Simulation summary

PBEsol gives orthorhombic BaPb$_4$TeS$_4$ (Imm2) (remark: doubtful: the cell and its end members may not have kept one structure) an energy of mixing ΔE$_{mix}$ (reference states: BaPb$_4$Te$_5$ and BaPb$_4$S$_5$, both in space group Immm) of 12.37 meV per atom.